First-principles data

Within r²SCAN, cubic ScMgAgIn (space group F-43m) is found to have a shear modulus G of 30.9 GPa, a tensile modulus of 81.1 GPa, a Poisson's ratio of 0.31, a D_calc of 5.96 g/cc, a modulus of hydrostatic compression of 71.9 GPa and a Ranganathan–Ostoja-Starzewski anisotropy index of 3.0.
Within r²SCAN, tetragonal Ba2AgAl7 (space group P-4m2) is found to have an imaginary part of the interband dielectric function at 3 eV of 17 and an imaginary part of the interband dielectric function at 5 eV of 4.4.
Within r2SCAN+rVV10, Cs3AuBrF (space group P21/m) is found to have a volume per atom of 44.6 Å³ per atom.
Within r²SCAN, monoclinic NbRuPd (space group C2/m) is found to have a worst-axis resistivity scaling figure of merit ρ0 × λ of 21.1 ×10⁻¹⁶ Ω m².
Within r²SCAN, CaSc3Al8 (space group P3m1) is found to have a Ca 3d partial density of states at the Fermi level per eV per Ca atom of 0.54, a Sc 3d partial density of states at the Fermi level per eV per Sc atom of 1.24 and an Al 3p partial density of states at the Fermi level per eV per Al atom of 0.31.
cubic Cu3MgMn4O12 (space group Im-3) was studied in HSE06, where its calculated minimum vertical gap between the valence and conduction bands equals 2.11 eV.
tetragonal CaYRh (space group I4mm) was studied in r2SCAN+rVV10, where its logarithmic volume derivative of the magnetic moment equals -1.56 and its modulus of hydrostatic compression equals 47.6 GPa.
Within r²SCAN, orthorhombic CsH2F3 (space group P212121) is found to have a valence-band separation Ev1 − Ev2 of 0.00 eV.